Compound, Space group, Case, Theory, ρ × λ parallel to the c axis [10⁻¹⁶ Ω m²]
HfMo2Ti2, R-3m, using the Ti2TaMo2 cell parameters, DFT (r2SCAN), 7.346
ε-titanium(II) oxide, -, -, DFT (r2SCAN), 58.81